Formula	Symmetry	System	Functional	Remark	Result
reaction Ir(cod)(Cp)* → Ir(Cp)* + cod* on Ir(211) precovered with 7.7 O per nm²	-	1.82 nm² cell, cod: 1,5-cyclooctadiene	r2SCAN+rVV10//rev-vdW-DF2	the same calculation in rev-vdW-DF2 missed its lab check on clean surfaces' barriers; any barrier to entering the layer is left out	transition-state energy relative to the gas-phase reactant -0.71 eV
bare Ru(0001)	-	C atom (bonded to 3 H and C; one of 9 alike) of intact adsorbed Ta(NtBu)(NEt2)3, coverage 0.63 per nm²	r2SCAN on r2SCAN+rVV10 geometries	-	C Bader charge (ground state) 0.01 e; range of initial-state C 1s core-level shifts among like atoms (max − min) 0.60 eV
otherwise H-covered Si(110)	-	reaction Br* + H* → HBr(g) (recombinative desorption) at two top atoms that face each other across a trough (Si-Br and Si-H), 1.25 nm² cell	r2SCAN+rVV10	this method missed its lab check on barriers; no saddle was found	activation energy 3.17 eV
Co adatom defect on a suspended 1T-SnS2 monolayer	-	-	HSE06	the adatom has sunk in, nearly as a split interstitial; not checked against measurements	binding energy of the free neutral atom to the sheet (positive if bound) 2.98 eV
tetragonal P4mm PbZr0.5Ti0.5O3(001) ferroelectric capacitor with Cu(001) electrodes under short-circuit boundary conditions	-	16 cation planes thick, ending in (Zr,Ti)O2 below and PbO above, ordered alloy, fcc Cu strained to fit the film, single domain, polarized away from the top interface, planes counted from the interface that the polarization points away from	r2SCAN+rVV10	not checked against measurements; an interface reacted	plane-resolved DOS at E = EF in cation plane no. 13 0.00020 per eV per cation; plane-resolved DOS at E = EF in cation plane no. 14 0.0065 per eV per cation; plane-resolved DOS at E = EF in cation plane no. 15 0.011 per eV per cation; plane-resolved DOS at E = EF in cation plane no. 16 0.20 per eV per cation
substitutionally Ta-doped Zn2SnO4 (P4122) (12.5% of Zn sites, 3.1×10²¹ cm⁻³)	-	periodic array of neutral dopants, site beside 6 O, at the undoped r2SCAN lattice, a competing form, site symmetry 2	r2SCAN	not checked against measurements	relative energy with respect to the preferred configuration with site symmetry 1 0.33 eV; average bond length around Ta 2.052 Å; min. NN distance of Ta 1.980 Å; maximum nearest-neighbor (NN) distance d_max of Ta 2.101 Å; displacement of the Ta atom from its ideal lattice site 0.00 Å; total spin moment per impurity 0.95 μ_B
freestanding ZrO2 membrane with (110) faces and 6 cation layers, derived from the tetragonal P42/nmc polymorph	-	indexed in a 3.6 × 3.6 × 5.2 Å basis, double-sided NH3 adsorption, 2 per side per 26 Å² cell	one-shot HSE06 on r2SCAN+rVV10 orbitals and geometries	not checked against measurements; the bare film is only metastable; it may have no barrier to the lower form; only metastable	ΔE_ads per NH3 vs. the bare slab (exothermic if negative) -0.662 eV
V_O + N near the interface of a-HfO2 on a-Al2O3	-	d_int = 0.1 Å (in a-Al2O3, from interface #1)	HSE06	one site in one model	integrated spin density in charge state +1 0.00 μ_B; d(N–O), shortest bond of the N atom, q = +1 1.523 Å; intrinsic atomic orbital (IAO) partial charge of N in charge state +1 -0.60 e
the reaction HCOOH* → HCO* + OH* on Mo(110) precovered with 4.5 N(CH3)2 per nm²	-	1.12 nm² cell	rev-vdW-DF2	not checked against measurements; the layer rearranges into a higher form than its reference, and a lower one may exist	energy change of the surface reaction, each species adsorbed on its own -1.40 eV
NH2-, OH- and NH-terminated amorphous Si2N2O (1.7, 3.4 and 3.4 per nm², respectively)	-	surface Si atom (bonded to O and 3 N, and to O of the adsorbate; 1.9 Å below the adsorbate-free surface's top heavy atom) beside intact adsorbed hexafluoroacetylacetone (enol), areal coverage of 0.85 per square nanometer	r2SCAN on r2SCAN+rVV10 geometries	one small patch, and a learned potential made the glass; the surface is metastable, as it has a lower form; at best metastable, as a reacted form is lower	Si Bader charge (ground state) 3.13 e; q_Bader(Si) with the core hole (hole charge included) 3.02 e
H2 (one molecule) on pristine free-standing single-layer 1H-WS2	-	at the equilibrium physisorption geometry	r2SCAN+rVV10	-	total magnetic moment μ_tot (spin contribution) 0.00 μ_B
diffusion of the F interstitial or interstitialcy along the Σ3 (111)[1-10] symmetric tilt grain boundary in rock-salt TiN	-	-	RPBE	not checked against measurements	ΔEm ([1-10]) 2.03 eV; ΔEm ([11-2]) 2.03 eV; lowest-direction migration energy relative to bulk 1.09 eV; migration barrier in the easiest direction minus the bulk's, plus the segregation energy -0.80 eV
wurtzite zinc(II) oxide	-	Li-Na pair (LiZn–NaZn), charge -1, spin 1/2, about C1 symmetry, nucleus: O with 4 Zn at 1.95 to 1.99 Å, 3.0 Å from the atom with the most spin	PBEsol on HSE06 geometries	-	isotropic hyperfine parameter a for ¹⁷O -0.59 MHz; ¹⁷O dipolar hyperfine coupling T (A∥ = a_iso + 2T) -5.88 MHz; ¹⁷O quadrupole coupling constant -0.55 MHz; spin density integrated over the atom's Voronoi cell 0.034 electrons
non-crystalline Ga-Zn oxide of metal composition Ga:Zn = 1:5	-	Zn atom (neighbours O at 1.97 and 2.02 Å; H at 1.67 Å; nearest metal Ga at 2.70 Å; 1.67 Å from the defect) at an O vacancy with one H 2.5 Å away (charge -1; as H on metal; the missing O was bonded to 1 Ga and 3 Zn; the metals nearest to the vacant site are Ga at 1.6 Å, Zn at 1.6 Å, Zn at 1.7 Å, Zn at 2.5 Å and Ga at 3.2 Å)	r2SCAN ΔSCF	not checked against measurements; a learned potential made the glass; metals trap two of the electrons, and in HSE06 such forms are almost never as stable as charge +1; without the cell's charged background, about 0.2 eV higher per unit of positive charge	Zn 2p chemical shift in binding energy, referenced to the average of all Zn sites in the defect-free film 0.45 eV
tungsten	Im-3m	randomly distributed Ru_W substitutional defects, 6.0 defects per 100 lattice sites, static lattice, directionally averaged	LDA + Kubo-Greenwood on PBEsol geometries	-	ρ0 18.6 μΩ cm; ρ_res/c (c = defect concentration) 3.1 μΩ cm per % of sites
Rh(100) with adsorbed O3	-	-	detailed balance with unit sticking on r2SCAN+rVV10//rev-vdW-DF2	the same calculation in rev-vdW-DF2 missed its lab check on binding energies; a stray imaginary mode, so a lower structure may lie near; some starts fell apart, so it may be short-lived	log10 k_des (s⁻¹) at 200 °C -21.7; log10 k_des (s⁻¹) at 300 °C -15.1; log10 k_des (s⁻¹) at 400 °C -10.5
diamond-cubic germanium	-	substitutional Cu atom (CuGe), at the measured lattice, charge -2, spin 1/2, about Cs symmetry, nucleus: Ge with 4 Ge at 2.45 Å, 4.09 Å from the atom with the most spin, mean of 3 alike	HSE06	probably depends on the cell's size; sensitive to the k-mesh	spin density integrated over the atom's Voronoi cell 0.019 electrons; spin-up minus spin-down s occupation in the atom's PAW sphere 0.002 electrons; site-projected net spin of p character (PAW sphere) 0.011 electrons
Zr in place of one Nb atom 0.7 Å below the Si-terminated NbSi2(10-12) surface	-	-	RPBE on rescaled rev-vdW-DF2 geometries	the same calculation in rev-vdW-DF2 missed its lab check on pure metals	formation energy of substitutional Zr on the Nb site (referenced to the elemental solids) -0.11 eV; segregation energy ΔE_seg referenced to a like site 4.1 Å beneath the surface (negative values favour this site) -0.34 eV
RhHF5 + H2 → RhH2F4 + HF (gas-phase protonolysis)	-	-	ωB97X-D3(BJ)	a species has a lower, rearranged form	length of the first reactant's rhodium–fluorine bond undergoing reaction 1.90 Å; Mayer bond order of the reacting Rh-F bond in the first reactant 0.77; Hirshfeld charge q_Rh in reactant 1 0.92 e
clean Si0.5Ge0.5(100)-p(2×2) surface with buckled dimers	-	one impact of a neutral 35 eV Ar atom, normal-incidence trajectory aimed 0.1 Å off the centre of the widest gap between topmost atoms, 0.51 Å from Ge 2.9 Å below the top and 1.52 Å from Ge 4.3 Å below the top, slab at 0 K	PBEsol on r2SCAN geometries	not checked against measurements; not converged with the k-mesh; one trajectory, not a mean	permanent energy change of the relaxed substrate and any sputtered or scattered species at rest, referenced to the unbombarded substrate and free projectile 4.03 eV
boron diffusion along the coincidence-site-lattice interface between copper (111) and titanium-terminated TiN(111)	-	4:3 heterointerface supercell, azimuthal angle 30°, misfit strain of -2.4% and -2.4% accommodated in TiN	RPBE	the same calculation in r2SCAN missed its lab check; an idealized interface	migration activation energy Em of the B interstitial along [-101] 0.63 eV; migration activation energy Em of the B interstitial along [1-21] 0.63 eV
non-crystalline In-Zn oxide of metal composition In:Zn = 1:2	-	In atom (bonded to 5 O; to 6 O without the defect; 3.68 Å from the defect) at interstitial H (charge -1; as H on metal; nearest metals Zn at 1.6 Å, Zn at 1.8 Å, Zn at 2.5 Å, In at 2.9 Å and Zn at 3.3 Å)	LAK on r2SCAN geometries	such values missed their lab check, which had only other elements; a learned potential made the glass; usually not the lowest form at this charge	¹¹⁵In quadrupolar coupling constant C_Q 269 MHz
N out-diffusion at Si-terminated TaSi2(10-12)	-	5 N* per cell, areal density 4.9 nm⁻², weakest-binding N emerging from its minimum-energy site ≤ 2.15 Å deep to its minimum-energy surface site, other N* staying adsorbed	BEEF-vdW + harmonic transition-state theory on rescaled rev-vdW-DF2 geometries and vibrations	not checked against measurements	decadic logarithm of the 200 °C rate coefficient in s⁻¹ 8.8; decadic logarithm of the 300 °C rate coefficient in s⁻¹ 9.6; decadic logarithm of the 400 °C rate coefficient in s⁻¹ 10.1
amorphous SiO2 (OSiMe3: 2.1 nm⁻², OH: 2.1 nm⁻²)	-	C atom (in C2HF3O2; bonded to 2 O and C, and to C of the surface) of reacted CF3COOH (turned into C3H4F3O2 (with CH3 from the slab, on Si)), areal coverage of 0.69 per square nanometer	r2SCAN ΔSCF on r2SCAN+rVV10 geometries	its lab check passed, but had no case like this; one small patch, and a learned potential made the glass; the surface is metastable, as it has a lower form; other products may be lower	C 1s binding energy (referenced to the vacuum level of the adsorbate-free surface, calibrated to one measured line) 293.48 eV
cobalt disilicide	Fm-3m	one Ar atom captured by the Si monovacancy, argon with 4 Co and 6 Si in its coordination shell	r2SCAN	-	Bader charge on Ar -0.14 e; Ar Bader volume 14.6 Å³
slab model of the orthorhombic Pca21 Hf0.5Zr0.5O2 (011) surface (free-standing, 8 cation layers)	-	P ∥ c, alternating Hf/Zr planes, ε_biaxial = -1.5%, clean	PBEsol on r2SCAN+rVV10 geometries	not checked against measurements; it may have no barrier to the lower form; only metastable	E_vac at the face with positive polarisation charge referenced to E_vac at the face with negative polarisation charge -1.86 eV
Ta4N5	I4/m	Re on Ta's site	optB86b-vdW on r2SCAN geometries	not checked against measurements	Re impurity formation energy, referenced to bulk Re and bulk Ta 3.38 eV
InAlP2 (P-4m2) with Mg on 6.25% of the Al sites (6.8×10²⁰ cm⁻³)	-	ordered alloy, periodic array of neutral dopants, at the undoped r2SCAN lattice, no spin-orbit coupling	TASK on r2SCAN geometries	not checked against measurements	number of valence-band holes per acceptor 1
bixbyite indium sesquioxide	-	Al-Mo pair (AlIn–MoIn), charge +1, spin 1, on the In site with 6 O at a mean 2.18 Å and the In site with 6 O at a mean 2.19 Å, about C1 symmetry, nucleus: In with 6 O at 2.11 to 2.28 Å, 3.37 Å from the atom with the most spin	DD-PBE0 on HSE06 geometries	-	e²Qq/h of ¹¹⁵In -97.3 MHz; spin density integrated over the atom's Voronoi cell 0.006 electrons
Mg monomer at a close-packed step on Al(100)	-	-	transition-state theory on PBEsol with r2SCAN+rVV10's prefactor	the same calculation in r2SCAN+rVV10 missed its lab check on barriers	downhill hop rate across the step edge, per path, 25 °C 1200 s⁻¹; downhill hop rate across the step edge, per path, 100 °C 120000 s⁻¹; downhill hop rate across the step edge, per path, 250 °C 2.1e+07 s⁻¹; downhill hop rate across the step edge, per path, 400 °C 3.8e+08 s⁻¹
cubic yttrium(III) oxide	-	Ge-Hf pair (GeY–HfY), charge 0, on the Y site with 6 O at 2.28 Å and the Y site with 6 O at 2.25 to 2.33 Å, atom: Hf with 6 O at 2.00 to 2.28 Å, part of the defect	HSE06 ΔSCF on r2SCAN geometries	such values missed their lab check, which had only other elements; the frozen core may make Hf's shifts 10 to 20% too large	Hf 4f core-level binding energy shift relative to substitutional Hf on the Y site in charge state +1 -0.70 eV
2H-MoTe2 (P63/mmc) with Sb on 6.25% of the Te sites (1.6×10²¹ cm⁻³)	-	bulk layered crystal, periodic array of neutral dopants, at the undoped r2SCAN+rVV10 lattice, no spin-orbit coupling	LAK on r2SCAN+rVV10 geometries	not checked against measurements; its carriers are neither clearly free nor bound	energy of the conduction valley at K relative to the band edge in the undoped host 0.171 eV; change upon doping in the energy offset of the K conduction valley from the CBM 0.020 eV; energy of the K valence-band valley below the valence-band maximum in the undoped host 0.025 eV